{"formula": "gas-phase ion-pair formation e⁻ + YCl2(NEt2) → YCl2⁻ + NEt2⁺ (rearranged) + e⁻", "xc": "PBE0-D3(BJ)//ωB97X-D3(BJ)", "remark": "not checked against measurements", "thermochemical threshold energy at 0 K [eV]": 7.48}
{"formula": "α-cristobalite SiO2(101) with 4.9 single silanols per nm²", "case": "band of the Si-O stretch of OH bonded to Si (mixed with the motion of the slab's own bonds; one mode per cell) at the reacting site before the step O-HfCl3* + MeOH → O-HfCl2(OMe)* + HCl (earlier: HfCl4 binds at O-H and loses Cl as HCl), 1.6 nm² cell", "xc": "rev-vdW-DF2", "mean length of the stretching bonds [Å]": 1.633}
{"formula": "reaction Ru(dmbd)(CO)3(g) + Al(C2H5)3(g) → RuAl(s) + dmbd(g) + 3 C2H4(g) + 3 CO(g) + 3/2 H2(g)", "case": "dmbd: 2,3-dimethylbutadiene", "xc": "RPBE//rev-vdW-DF2", "remark": "this method missed its lab check, putting depositions too far uphill", "electronic reaction energy [eV]": 3.53, "reaction free energy with each gas at 1 bar (200 °C) [eV]": -1.31, "reaction free energy with each gas at 1 bar (300 °C) [eV]": -2.19, "reaction free energy with each gas at 1 bar (400 °C) [eV]": -3.06}
{"formula": "Au substituted at the Cu position in non-crystalline Cu₅₀Zr₅₀", "case": "mean over sites", "xc": "r2SCAN", "remark": "not checked against measurements; a learned potential made the glass; sites were chosen for an easy hop of the host's atom", "binding energy to a neighbouring Cu vacancy (positive if they attract) [eV]": 0.21}
{"formula": "Ti₂CN", "sg": "I4₁/amd", "case": "Ga hopping between interstitial positions, an ordered alloy", "xc": "r2SCAN", "Bader charge of Ga (at the transition state) [e]": 0.98, "magnetic moment of Ga (at the transition state) [μB]": 0, "relaxation volume (at the transition state) [Å³]": 21.9, "shortest Ga-N distance (at the transition state) [Å]": 1.81, "shortest Ga-C distance (at the transition state) [Å]": 1.85, "shortest Ga-Ti distance (at the transition state) [Å]": 2.13}
{"formula": "N dangling bond back-bonded to two Si with H added, near the interface of Si₃N₄ with the polar faces of GaN", "case": "2.7 Å into the amorphous Si3N4 from interface 1, the Ga face, (0001), of GaN against Si3N4", "xc": "HISS", "remark": "one site in one model; a lower structure may be missing; not checked against measurements", "binding energy (positive if bound) relative to a free H atom (Fermi level at mid-gap of GaN) [eV]": 4.57, "binding energy (positive if bound) relative to a free H atom (Fermi level at the CBM of GaN) [eV]": 2.54}
{"formula": "H-saturated Si(111) (one H per top Si) after 5.2 nm⁻² of exchange, F replacing H", "case": "one impact of a neutral 25 eV Ar atom, incident along the normal, on a line that passes 1.28 Å from F 1.6 Å above the top and 1.25 Å from Si 0.1 Å below the top, slab at 0 K, at the moment of the greatest force on the projectile", "xc": "r2SCAN", "remark": "not checked against measurements; one trajectory, not a mean", "potential energy (relative to the slab at rest and the projectile far away) [eV]": 4.59}
{"formula": "the product complex of the gas-phase ligand exchange Cu(iPr-amd) + TiCl4 → CuCl + Ti(iPr-amd)Cl3", "case": "singlet; iPr-amd: N,N'-diisopropylacetamidinate", "xc": "r2SCAN-D4//ωB97X-D3(BJ)", "remark": "not checked against measurements", "enthalpy at 298 K relative to the separated reactants [kJ/mol]": -238.1}
{"formula": "hexacoordinate site on the (100) face of ScF₃", "case": "reaction Sc* + 3 F* + H(Me2amd)(g) → Sc vacancy + ScF2(Me2amd)(g) + HF(g) (Me2amd = N,N'-dimethylacetamidinate) at a top Sc atom (originally bonded to 6 F), 1.62 nm² cell", "xc": "RPBE//r2SCAN+rVV10", "remark": "r2SCAN+rVV10 missed its lab check on which materials etch; includes a rearrangement of the surface; the vacancy's form may be peculiar to r2SCAN+rVV10", "overall reaction energy per atom removed [eV]": 4.29}
{"formula": "YAG (Y₃Al₅O₁₂)", "sg": "Ia-3d", "case": "substitutional vanadium impurity at the Y site", "xc": "DD-RSH-CAM", "remark": "less sure for a partly filled d or f shell; a charge may not be stable; the carriers may be the host's own; the host's gap may be too wide; this method missed its lab check", "transition level above valence band (-1/-2) [eV]": 7.96, "transition level below conduction band (-1/-2) [eV]": 0.12}
{"formula": "B at the Mo(110)/β-Si₃N₄(0001) coincidence interface", "case": "one solute atom per 1.05 nm², matched at 15:2 surface cells, rotated by 19.5°, Si3N4 strained by 3.6% and 1.5%", "xc": "PBEsol", "remark": "the same calculation in r2SCAN missed its lab check; an idealized interface, with no sites tried inside the Si3N4; the fracture surfaces are metastable; the parted face has a broken bond, near which the guest sits; includes a transfer of charge that parted faces wouldn't have", "Rice-Wang change in the work of separation per solute atom (negative if embrittling) (solute on the Si3N4 fracture surface) [eV]": -1.44}
{"formula": "amorphous In-Ga oxide (In:Ga = 3:1)", "case": "O atom (bonded to 2 In and 2 Ga; 2.84 Å from the defect) at interstitial H (charge -1; as H on metal; nearest metals Ga at 1.6 Å, Ga at 2.9 Å, In at 2.9 Å, In at 3.0 Å and Ga at 3.2 Å)", "xc": "LAK on r2SCAN geometries", "remark": "such values missed their lab check; a learned potential made the glass; usually not the lowest form at this charge", "quadrupole coupling C_Q of ¹⁷O [MHz]": -2.89}
{"formula": "amorphous InGaZnO₄ with a surface OH density of 6.9 nm⁻²", "case": "band of the Mo-O stretch of O bonded to Ga and Mo (mixed with the Ga-O stretch of O bonded to Ga and Mo; bend of OH bonded to two Zn; one mode per cell) at the reacting site before the step O-H* + O-MoO2Cl* → (O)2MoO2* + HCl (earlier: MoO2Cl2 binds at O-H and loses Cl as HCl), 1.2 nm² cell", "xc": "rev-vdW-DF2", "remark": "one small patch, and a learned potential made the glass", "mean length of the stretching bonds [Å]": 1.838}
{"formula": "single Sb atom adsorbed on Rh(111)", "xc": "PBEsol", "distance to the nearest Rh atom (at the easiest hop's saddle) [Å]": 2.50, "height above the clean surface's outermost atom (at the easiest hop's saddle) [Å]": 2.06, "Bader charge (at the easiest hop's saddle) [e]": 0.44, "magnitude of its Hirshfeld spin moment (at the easiest hop's saddle) [μB]": 0.00}
{"formula": "HfC", "sg": "Fm-3m", "case": "Al diffusing by the vacancy mechanism, on Hf's site, paired with a vacancy of Hf", "xc": "optB86b-vdW on r2SCAN geometries", "remark": "not checked against measurements", "solute-vacancy binding energy (positive if they attract) [eV]": 1.25}
{"formula": "bare (-111) surface of monoclinic ZrO₂", "case": "etch step *OH + *OH → *O + H2O(g) (H2O forming from OH and a neighbouring OH; once the site has reacted with 2 HCl), 1.33 nm² cell", "xc": "ωB97M-V//r2SCAN+rVV10", "remark": "not checked against measurements; other bonds change too; the initial surface may have a lower form", "reaction energy (to the separated products, at the best site found) [eV]": 1.36}
{"formula": "the reaction SiH2Cl2* → SiH2Cl* + Cl* on Si-terminated Mo3Si(110) precovered with 7.4 Br per nm²", "case": "1.35 nm² cell", "xc": "harmonic transition-state theory on rev-vdW-DF2", "remark": "this method missed its lab check on clean surfaces' barriers", "log10 of the forward rate constant in s⁻¹ (200 °C)": -12.2, "log10 of the forward rate constant in s⁻¹ (300 °C)": -8.2, "log10 of the forward rate constant in s⁻¹ (400 °C)": -5.3, "log10 of the backward rate constant in s⁻¹ (300 °C, per site at unit coverages)": 4.5, "log10 of the reaction probability per collision from the gas (300 °C, if the layer doesn't block it)": -21.8}
{"formula": "a-Ga-Zn-O (cation ratio Ga:Zn = 2:1)", "case": "O atom (bonded to 3 Ga at 1.86 to 1.93 Å), defect-free, quenched sample 4", "xc": "LAK on r2SCAN geometries", "remark": "such values missed their lab check; a learned potential made the glass", "quadrupole coupling C_Q of ¹⁷O [MHz]": 5.50}
{"formula": "bare alpha-Al₂O₃ (1-102)", "case": "Cl atom (bonded to Hf) of intact adsorbed HfCl4, coverage 0.82 per nm²", "xc": "r2SCAN ΔSCF on r2SCAN+rVV10 geometries", "remark": "its lab check passed, but had no case like this", "core-level Cl 2p3/2 binding energy (from the vacuum level of the adsorbate-free surface, calibrated to one measured line) [eV]": 203.46}
{"formula": "amorphous 1:2:1 indium-gallium-zinc oxide", "case": "O atom (bonded to 2 Ga and 2 Zn; 3.23 Å from the defect) at an O vacancy holding one H (charge -1; as H on metal; the missing O was bonded to 2 Ga and 1 Zn; nearest metals Ga at 1.4 Å, Ga at 2.1 Å, Zn at 2.6 Å, Ga at 2.9 Å and Ga at 3.1 Å)", "xc": "HSE06 on r2SCAN geometries", "remark": "such values missed their lab check; a learned potential made the glass; it may ionize in a larger cell; metals trap two of the electrons, and in HSE06 such forms are almost never as stable as charge +1", "quadrupole coupling C_Q of ¹⁷O [MHz]": -3.12}
{"formula": "nickel interstitial in amorphous LaAlO₃", "case": "charge +3, Fermi level at mid-gap, mean over cells' lowest sites", "xc": "r2SCAN", "remark": "not checked against measurements; a learned potential made the glass", "solution energy (against bulk Ni) [eV]": 2.77, "solution energy (against a free Ni atom) [eV]": -1.82}
{"formula": "HCHO(ads) → HCO(ads) + H(ads) on Mo(110) at a CO precoverage of 12.5 nm⁻²", "case": "1.12 nm² cell", "xc": "optB88-vdW//rev-vdW-DF2", "remark": "the same calculation in rev-vdW-DF2 missed its lab check on clean surfaces' barriers; the barrier may be too high, as the path starts above the reactants' lowest state", "activation barrier from the adsorbed reactant [eV]": 0.67, "reverse activation barrier from the separately adsorbed products [eV]": 0.77, "energy of the transition state less that on the clean surface, both relative to the gas [eV]": 1.76}
{"formula": "gaseous Nb(CF3)Cl4", "case": "name: tetrachloro(trifluoromethyl)niobium", "xc": "binary-encounter-Bethe (BEB) theory on G0W0 levels//ωB97X-D3(BJ)", "remark": "not checked against measurements", "electron-impact ionization rate coefficient (Maxwellian electrons, kT = 2 eV) [m³/s]": 2.7e-16, "electron-impact ionization rate coefficient (Maxwellian electrons, kT = 3 eV) [m³/s]": 2.9e-15, "electron-impact ionization rate coefficient (Maxwellian electrons, kT = 5 eV) [m³/s]": 2.3e-14, "electron-impact ionization rate coefficient (Maxwellian electrons, kT = 10 eV) [m³/s]": 1.4e-13}
{"formula": "V_O defect in the interface region of SiO₂ on Si(001)", "case": "0.0 Å into the Si from interface 1, total charge 0, reaction: among the atoms of Si-Si + HCl, a step that breaks Si-Si and Cl-H and forms Si-H, Si-H and Si-Cl", "xc": "RPBE", "remark": "one path at one site in one model; a more direct path may be much lower; not checked against measurements", "energy of the transition state relative to the neutral site alone and HCl in the gas [eV]": 2.69}